Simulation summary

According to r2SCAN meta-GGA, carbon (C) (space group Fd3̄m, #227) (pure shear stress on the (001) plane in the [100] direction) has a distance between the C-C neighbours that the load stretches most (at 17.5% shear strain) of 1.647 Å, a distance between the C-C neighbours that the load stretches most (at 21% shear strain) of 1.674 Å, a distance between the C-C neighbours that the load stretches most (at 24.5% shear strain) of 1.703 Å and a distance between the C-C neighbours that the load stretches most (at 28% shear strain) of 1.736 Å.